Calculated properties

Formula & System & Theory & Remark & Result \\
\hline
clean Ru(0001) surface & band of the symmetric Ru-Ti stretch of Ti bonded to two Cl and four Ru (mixed with the symmetric Ti-Cl stretch of Cl bonded to Ru and Ti; one mode per cell) at the reacting site before the step TiCl2* → TiCl* + Cl* (earlier: TiCl4 dissociates at its bond to Cl, then the fragment gives Cl to the face), 1.0 nm² cell & rev-vdW-DF2 & - & bond length averaged over the stretching bonds 2.441 Å \\
amorphous SiO$_{2}$ surface with 4.1 OH groups per nm² & band of the O-H stretch of OH bonded to Si (one mode per cell) at the reacting site after the step O-H* + (O)2Hf(C5H5)(NMe2)* → (O)3Hf(C5H5)* + HNMe2 (earlier: HfCp(NMe2)3 binds at O-H and loses NMe2 as HNMe2, then the grafted group loses NMe2 as HNMe2 to another O-H), 1.5 nm² cell & DFT (PBEsol) & one small patch, and a learned potential made the glass; the product may have lower forms & bond length averaged over the stretching bonds 0.972 Å \\
bare Mo(110) & band of the antisymmetric Mo-O stretch of O bonded to C and three Mo (mixed with the skeletal bend at Mo bonded to 10 Mo and O; one mode per cell) at the reacting site before the step OMe* + H* → MeOH (earlier: MeOH dissociates at a bond to H), 1.1 nm² cell & rev-vdW-DF2 & - & bond length averaged over the stretching bonds 2.212 Å \\
β-Si$_{3}$N$_{4}$(10-10) with surface densities of 4.5 nm⁻² for NH$_{2}$ and 4.5 nm⁻² for NH & band of the Si-N stretch of NH bonded to Hf and Si (one mode per cell) at the reacting site after the step N-H* + Hf(NMe2)4 → N-Hf(NMe2)3* + HNMe2, 1.3 nm² cell & r2SCAN+rVV10 & the product may have lower forms & bond length averaged over the stretching bonds 1.696 Å; Cartesian spring constant between the bonded atoms along the internuclear axis 21.5 eV/Å²; share of the assigned vibration in the band 74 % \\
H-terminated Si(110) (apart from the reaction site) & band of the antisymmetric C-H stretch of CH3 bonded to Ge (2 modes per cell) at the reacting site before the step CH3* + H* → CH4(g) (at two bonded surface atoms (Ge-CH3 and Ge-H)), 1.3 nm² cell & DFT (PBEsol) & - & bond length averaged over the stretching bonds 1.100 Å \\